Computed values

Task: estimate the r2SCAN result for the (101) surface of TbIrP in I41md.
Answer: surface energy σ 1.51 J/m^2

Task: estimate the r2SCAN result for the (021) orthorhombic LiTb$_{4}$Ni surface in Cmc2$_{1}$.
Answer: surface energy σ 0.93 J/m^2

Q: What does HSE06 give for rhombohedral Ba$_{7}$Mg$_{2}$Nb$_{6}$O$_{24}$ in R-3m?
A: The magnetic moment per atom is 0.00 μB per atom.

Task: estimate the r²SCAN+rVV10 result for La2BiO2 in Cmcm (remark: without spin-orbit coupling).
Answer: calculated band gap 0.11 eV